Simulation summary

Q: What does Boltzmann equation in PBEsol give for ThNBr [P4/nmm] (temperature: 300)?
A: The directionally averaged lattice thermal conductivity κ_l at 300 K from the phonon BTE with PBEsol force constants is 7.06 W/m·K.

Task: estimate the Boltzmann equation in PBEsol result for beta-VO(PO4) (temperature: 300).
Answer: directionally averaged lattice thermal conductivity κ_l at 300 K from the phonon BTE with PBEsol force constants 4.77 W/m·K, smallest principal value of the PBEsol BTE lattice thermal conductivity tensor at 300 K 2.52 W/m·K, lattice thermal conductivity anisotropy κ_max/κ_min at 300 K (PBEsol, BTE) 3.40, mean relative phonon linewidth at 300 K (BTE, PBEsol) 1.9 % and κ_C/(κ_P + κ_C) at T = 300 K (PBEsol phonon BTE) 11 %